Simulation summary

LaYCu2O4 (P-3m1); GAM; wavenumber of the lowest-lying optical phonon at the Brillouin zone centre (negative if imaginary) 28.46 cm^-1